| compound | symmetry | system | method | remark | result |
|---|---|---|---|---|---|
| Mo(110), with half a layer of O in threefold hollows (2×1) | - | surface Mo atom (bonded to 2 O and 10 Mo, and to O of the adsorbate; 1.1 Å below the adsorbate-free surface's top heavy atom) beside intact adsorbed iPrOH, coverage 0.89 per nm² | r2SCAN+rVV10 | - | smallest bonded Mo–O distance 2.04 Å; maximum Mo–O bond length 2.09 Å; Mo-Mo bond length (min) 2.59 Å; longest Mo–Mo bond length 3.17 Å; distance from surface Mo to the bonded O atom of the adsorbate 2.42 Å |
| bare Ru(0001) slab | - | tricarbonyl(1,3-cyclohexadiene)ruthenium adsorbed on a full inhibitor layer of bis(dimethylamino)dimethylsilane (bound by SiMe2(NMe2)2 → SiC6H17N2* + ½ H2; 1.9 per nm²), 1.57 nm² cell, gas at 10 Pa | transition-state theory on rev-vdW-DF2//r2SCAN+rVV10 | not checked against measurements; it binds more strongly between the inhibitors; with estimated vibrations | common logarithm of the fraction of sites occupied by the intact molecule at equilibrium at 250 °C, disregarding reactions -10.3 |
| TaN | P6̄2m, #189 | H hopping between interstitial positions, no tunneling, in the slowest direction, within the (001) plane | PBEsol + harmonic transition-state theory on rescaled r2SCAN geometries and vibrations | not checked against measurements | log10 of the diffusion coefficient in m²/s at 100 °C -47.2; log10 of the diffusion coefficient in m²/s at 400 °C -28.8; log10 of the diffusion coefficient in m²/s at 800 °C -20.2; Arrhenius activation energy Ea of diffusion at 400 °C 3.06 eV; log10 of the diffusion pre-exponential factor D0 (m²/s) at 400 °C -5.9 |
| amorphous InGaZnO₄ quenched at 270 K/ps | - | O atom (neighbours Zn at 1.96 Å (which has 4 O), Zn at 2.04 Å (4 O), In at 2.14 Å (5 O), In at 2.31 Å (4 O); 5.13 Å from the defect) at an O vacancy holding one H (charge 0; as H on metal; the missing O was bonded to 2 In and 1 Ga; nearest metals Ga at 1.7 Å, In at 2.3 Å, In at 3.3 Å, Ga at 3.5 Å and Zn at 3.7 Å) | LAK on r2SCAN geometries | not checked against measurements; a learned potential made the glass; this form is never the stable one in HSE06 | ¹⁷O Fermi contact term -84.0 MHz; oxygen-17 principal hyperfine parameter A of smallest magnitude -71.0 MHz; ¹⁷O hyperfine tensor eigenvalue of second-largest magnitude -72.0 MHz; largest-magnitude ¹⁷O A-tensor principal component -109 MHz |
| ordered Hf₀.₅Zr₀.₅O₂ | P1̄, #2 | Pb substituting for Zr, an ordered alloy, in the growth that favours it most, with chemical potentials relative to the elements of -1.39 eV for Pb and -9.04 eV for Zr | r2SCAN with HSE06 band edges | not checked against measurements | formation energy (charge 0, Fermi level at VBM) 1.14 eV; formation energy (charge -1, Fermi level at VBM) 4.29 eV; formation energy (charge -2, Fermi level at VBM) 7.25 eV; defect formation energy at mid-gap 1.14 eV |
| Si3≡Si• dangling bond near the Al₂O₃/Si(001) interface | - | 0.9 Å into the Si from interface 1, the upper (001) face of Si against Al2O3, total charge 0, reaction: Si-H + H′2 → Si-H′ + HH′ | HSE06 | one path at one site in one model; more than one step, with one saddle converged; this method missed its lab check | activation energy of the forward reaction 1.65 eV; reverse barrier 1.65 eV |
| titanium atom replacing tungsten next to a missing sulfur atom in a free-standing 2H-WS₂ monolayer | - | - | r2SCAN+rVV10 | a lower bound, as the guest's own compounds aren't counted; not checked against measurements | formation energy of the neutral defect (W-rich, Ti from hcp Ti) 1.14 eV; formation energy of the neutral defect (S-rich, Ti from hcp Ti) -0.14 eV |
| cubic In₂O₃ | - | Zn–vacancy complex (Zn_{In}–V_{In}), charge -1, spin 1/2, on the In site with 6 O at a mean 2.18 Å and the In site with 6 O at a mean 2.19 Å, about C1 symmetry, nucleus: O with 1 O at 1.31 Å and 1 In at 2.47 Å, with the most spin | DD-PBE0 on HSE06 geometries | - | isotropic ¹⁷O hyperfine constant A_iso -48.2 MHz; uniaxial hyperfine constant b of the oxygen-17 nucleus (A∥ = a + 2b) -94.5 MHz; ¹⁷O quadrupole coupling constant 15.5 MHz; net spin within the atom's Voronoi cell 0.547 electrons |
| gas-phase ion-pair formation e⁻ + Ir(MeCp)(CO)2 → Ir(CO)2⁻ + MeCp⁺ + e⁻ | - | - | r2SCAN-D4//ωB97X-D3(BJ) | not checked against measurements; a ground state's spin is unsure | 0 K thermochemical threshold energy 9.62 eV |
| AlAs | F4̄3m, #216 | slip by 1/2[11̄0] on the (111) plane, in the shuffle set, with 10×10²⁰ free electrons per cm³ | LDA on r2SCAN geometries | not checked against measurements | γus (normal relaxation only) 913 mJ/m² |
| Si | - | vacancy–O complex (V_{Si}–Oᵢ), in its lowest form at each charge | DD-r2SCAN | - | relaxation volume ΔV_rel of the 0 charge state -14.2 Å³; min. slope of formation energy vs. (001) biaxial tensile strain across orientational variants of the defect, charge 0 3 meV/%; largest (most positive or least negative) strain derivative of the formation energy among defect orientations, (001) biaxial tension, q = 0 327 meV/%; strain sensitivity of the defect formation energy under [110] uniaxial tensile stress, signed minimum over orientations (q = 0) 2 meV/%; maximum ∂E_form/∂ε over orientations, uniaxial tension along [110] with lateral relaxation, charge state 0 155 meV/% |
| bcc W Σ3 (111)[11̄0] symmetric tilt grain boundary containing P solute | - | substituting for W 2.0 Å from the boundary plane, one solute atom per 0.70 nm² | r2SCAN | this method missed its lab check | segregation energy relative to a substitutional site in bulk W (negative = favorable segregation) -1.27 eV |
| Q³ α-cristobalite SiO₂(101) surface (4.9 SiOH nm⁻²) | - | band of the Si-O stretch of OH bonded to Si (mixed with the motion of the slab's own bonds; one mode per cell) at the reacting site after the step Mo(CO)6 → Mo(CO)5* + CO, 1.6 nm² cell | PBEsol | not checked against measurements; the product may have lower forms | infrared band strength per cell for out-of-plane polarisation 43 km/mol |
| pair of bare Mo(110) and, as its reference, amorphous Ta₂O₅ with 4.7 OH/nm² | - | initial uptake of MoCl5 after the inhibitor aniline (100 Pa; a full layer wherever it stays), precursor at 10 Pa | transition-state theory on rev-vdW-DF2//r2SCAN+rVV10 (no better than guessing on published processes) | this method missed its lab check on sticking probabilities; first steps on ideal surfaces, not a film's selectivity; one patch of a glass that a learned potential made; the limits are for a further step that takes 1 s or no time; the slab has a lower form; this approach missed its lab check on selectivity; uptake on Ta2O5 is rough | log10 uptake-rate ratio, Mo(110) over Ta₂O₅, at 250 °C (lower bound) 2.9; log10 uptake-rate ratio, Mo(110) over Ta₂O₅, at 400 °C (lower bound) 2.0; log10 uptake-rate ratio, Mo(110) over Ta₂O₅, at 550 °C (lower bound) 1.4; log10(uptake rate on Mo(110) / uptake rate on Ta₂O₅) at 250 °C, upper limit 16.3; log10(uptake rate on Mo(110) / uptake rate on Ta₂O₅) at 400 °C, upper limit 13.1; log10(uptake rate on Mo(110) / uptake rate on Ta₂O₅) at 550 °C, upper limit 12.9 |
| gaseous RhCl(PF3) | - | name: chloro(trifluorophosphine)rhodium | ωB97M-V//ωB97X-D3(BJ) | - | proportion of Rh 4d character in the extra electron's orbital in the optimised anion structure 56 %; proportion of Rh 5s character in the extra electron's orbital in the optimised anion structure 32 %; proportion of Cl 3p character in the extra electron's orbital in the optimised anion structure 4 %; r_rms of the extra electron's orbital in the relaxed anion 1.6 Å |
| SiH₂F₂(ads) → SiHF₂(ads) + H(ads) on Si-terminated tetragonal WSi₂(112) | - | - | harmonic transition-state theory on rev-vdW-DF2 | this method missed its lab check on barriers | log10 of the forward rate coefficient in s⁻¹ at 200 °C 7.4; log10 of the forward rate coefficient in s⁻¹ at 300 °C 8.0; log10 of the forward rate coefficient in s⁻¹ at 400 °C 8.5; log10 of the backward rate constant in site⁻¹ s⁻¹ at 300 °C and unit coverages -0.7; log10 γ at 300 °C, γ = reaction probability per gas-surface collision -5.1 |